Simulation summary

millerite (nickel(II) sulfide) (R3m); RPBE; lattice parameter a: 9.676 Å; c: 3.172 Å; vs experiment: a = 9.616, c = 3.152 Å (millerite)
lutetium monosilicide (Cmcm); LDA; formation enthalpy: -0.88 eV/atom